According to GW (G0W0 from PBE), Ca₂AsCl [P3m1] ((0001) biaxial strain, ε = +3%) has a calculated direct gap Eg,dir of 2.739 eV.
At the MACE-MPA-0 (machine-learned potential) level, TaWCrC [P3m1] shows a formation energy from the elements of 0.03 eV/atom.